{"formula": "magnesite (MgCO3)", "sg": "R-3c", "case": "+3% biaxial strain in the (11-20) plane, other dimensions held", "xc": "MACE-MPA-0 (machine-learned potential)", "energy difference ΔE with respect to the unstrained lattice [meV atom⁻¹]": 11.93, "mean in-plane stress (negative in compression) [GPa]": 6.023}
{"formula": "cobalt cadmium nitride Co3CdN", "sg": "#221", "xc": "DFT-PBEsol", "electronic DOS in a window of about ±0.2 eV centered on the Fermi energy [states/eV per atom]": 1.010, "spin polarization around the Fermi energy [%]": -53.64, "max. atomic spin moment ms [Bohr magnetons]": 0.999}
{"formula": "iridium nickel silicide Ir2NiSi6", "sg": "#71", "xc": "DFT-PBE", "electronic DOS in a window of about ±0.2 eV centered on the Fermi energy [states/eV per atom]": 0.250}
{"formula": "Ti2N2O", "sg": "Cmc21", "xc": "MACE-MPA-0 (machine-learned potential)", "G_Hill [GPa]": 25.73, "isotropic Young's modulus in the Voigt–Reuss–Hill (VRH) scheme [GPa]": 68.71, "ν_VRH": 0.335, "longitudinal sound velocity vl (polycrystalline) [km s⁻¹]": 6.141, "speed of sound (shear waves, polycrystal) [km s⁻¹]": 3.057, "elastic-constant Debye temperature TD [K]": 398.3}
{"formula": "ordered Ti3Ga0.5Al0.5C", "sg": "#123", "xc": "DFT-PBEsol", "ΔEf [eV atom⁻¹]": -0.66}
{"formula": "GeFe2O4", "sg": "#121", "xc": "DFT-PBEsol", "remark": "not the ground state; doubtful: it includes the strain energy of another functional's geometry", "ΔEf [eV atom⁻¹]": -1.13}
{"formula": "ordered Ba0.5Ca0.5TiO3", "sg": "#99", "case": "+2% uniaxial strain along [110]", "xc": "DFT-PBE", "⟨ε⊥⟩ [%]": -1.851}
{"formula": "rhombohedral double perovskite Ba2BiTaO6", "xc": "SCAN", "remark": "doubtful: it includes the strain energy of another functional's geometry", "E − E(Amm2) [meV atom⁻¹]": -109.9}
{"formula": "lanthanum palladium germanide La4PdGe8", "sg": "#25", "case": "at 5 GPa", "xc": "PET-OMat-S (machine-learned potential)", "volume per atom [Å³/atom]": 22.3}
{"formula": "Ir4CoCu4Al7", "sg": "Cmm2", "case": "-1.5% biaxial strain in the (100) plane", "xc": "DFT (LDA)", "electronic DOS in a window of about ±0.4 eV centered on the Fermi energy [states/eV per atom]": 0.442, "spin polarization around the Fermi energy [%]": -35.45, "max. atomic spin moment ms [Bohr magnetons]": 1.348, "energy difference ΔE with respect to the unstrained lattice [meV atom⁻¹]": 6.843, "mean in-plane stress (negative in compression) [GPa]": -5.678}
{"formula": "platinum palladium silicide PtPdSi", "sg": "#216", "xc": "DFT-PBE", "remark": "without LO-TO splitting", "highest phonon wavenumber at q = 0 (without LO–TO splitting) [1/cm]": 314}
{"formula": "iron nickel boride FeNiB", "sg": "#69", "case": "+3% uniaxial strain along [001], other dimensions held", "xc": "DFT-PBE", "magnetic moment [μB/atom]": 0.65}
{"formula": "Ba2SbNbS6", "sg": "#164", "xc": "DFT-PBEsol", "ρ [g/cm^3]": 4.380, "average nearest-neighbour interatomic distance [Å]": 2.648, "length of lattice vector a [Å]": 6.760, "c [Å]": 6.530, "mean distance d_avg of the 2 nearest atoms from the S site [Å]": 2.563}
{"formula": "sodium monoxide", "sg": "#224", "case": "at 2 GPa", "xc": "DFT-PBEsol", "calculated energy gap [eV]": 0.70}
{"formula": "C14 HfFe2", "sg": "#194", "xc": "RPBE", "calculated energy gap [eV]": 0.00}
{"formula": "tantalum iridium silicide TaIrSi2", "sg": "#26", "xc": "DFT-PBEsol", "calculated energy gap [eV]": 0.00}
{"formula": "AuAlTeSe", "sg": "#129", "case": "-1.5% biaxial strain in the (001) plane", "xc": "DFT (LDA)", "electronic DOS in a window of about ±0.2 eV centered on the Fermi energy [states/eV per atom]": 0.228}
{"formula": "potassium bismuth titanium oxide KBiTi2O6", "sg": "#123", "experiment": "K0.5Bi0.5TiO3 (alloy, P4mm): optical gap 3.01 eV (ceramic, direct, UV-visible)", "xc": "PBE0", "calculated energy gap [eV]": 4.03}
{"formula": "yttrium indium fluoride YInF6", "sg": "#123", "xc": "r2SCAN+SOC", "ΔEf [eV atom⁻¹]": -3.57}
{"formula": "GeBiSbTe4", "case": "2D sheet", "xc": "DFT-PBE", "calculated lowest direct band-gap energy E_dir [eV]": 1.009}
{"formula": "hafnium tantalum selenide HfTaSe4", "case": "2D sheet, +2% uniaxial strain in its plane, at right angles to a shortest lattice vector", "xc": "PET-OMat-S (machine-learned potential)", "energy difference ΔE with respect to the unstrained lattice [meV atom⁻¹]": 3.295, "2D uniaxial stress σ (positive in tension) [N/m]": 1.351}
{"formula": "L21 YbAu2In", "case": "+1.5% biaxial strain in the (111) plane", "xc": "CHGNet 0.3.0 (machine-learned potential)", "energy difference ΔE with respect to the unstrained lattice [meV atom⁻¹]": 0.764, "mean in-plane stress (negative in compression) [GPa]": 0.472}
{"formula": "dihydrogen sulfide", "sg": "#102", "xc": "r2SCAN+D3(BJ)", "calculated energy gap [eV]": 5.11}
{"formula": "lanthanum lead tantalum oxide LaPb2TaO6", "sg": "#12", "case": "-3% biaxial strain in the (001) plane", "xc": "DFT-PBEsol", "orientationally averaged effective hole mass (harmonic average) [m_0]": 0.838, "energy difference ΔE with respect to the unstrained lattice [meV atom⁻¹]": 13.65, "mean in-plane stress (negative in compression) [GPa]": -4.838}
{"formula": "Si4GeSn3", "sg": "Cm", "case": "-2% uniaxial strain along [100]", "xc": "DFT (r2SCAN)", "energy difference ΔE with respect to the unstrained lattice [meV atom⁻¹]": 3.871, "uniaxial tensile stress (negative in compression) [GPa]": -2.397}
{"formula": "HfZrTi2O8", "sg": "C2/m", "case": "+0.5% biaxial strain in the (100) plane", "xc": "DFT-PBEsol", "orientationally averaged effective hole mass (harmonic average) [m_0]": 1.980, "energy difference ΔE with respect to the unstrained lattice [meV atom⁻¹]": 0.494, "mean in-plane stress (negative in compression) [GPa]": 1.512}
{"formula": "AgGaSeTe", "sg": "#8", "case": "-0.8% uniaxial strain along [001]", "xc": "DFT (r2SCAN)", "largest Te–ligand distance in the first coordination shell [Å]": 3.254}
{"formula": "Ru-Co-Al compound Ru3Co2Al5", "sg": "#10", "case": "+1% uniaxial strain along [100]", "xc": "SevenNet-0 (machine-learned potential)", "energy difference ΔE with respect to the unstrained lattice [meV atom⁻¹]": 0.637, "uniaxial tensile stress (negative in compression) [GPa]": 1.556}
{"formula": "lanthanum scandium aluminum oxide La2ScAlO6", "sg": "#123", "xc": "RPBE", "electron effective mass [m_0]": 0.63}
{"formula": "strontium calcium cobalt oxide SrCaCo2O5", "sg": "#47", "case": "-1.6% biaxial strain in the (001) plane", "xc": "MACE-MPA-0 (machine-learned potential)", "volume per atom [Å³/atom]": 12.2}
{"formula": "Sr2TiSnO6", "sg": "Amm2", "xc": "LDA+U", "remark": "doubtful", "orientationally averaged effective hole mass (harmonic average) [m_0]": 1.102}
{"formula": "ordered Ba0.5Sr0.5Hf0.5Ti0.5O3", "sg": "#25", "case": "-3% biaxial strain in the (001) plane", "xc": "DFT (LDA)", "lowest ω_opt(Γ) (< 0 if imaginary) [1/cm]": -55.72, "relative permittivity εr (electronic contribution, averaged over directions)": 5.077, "directionally averaged long-wavelength refractive index": 2.253}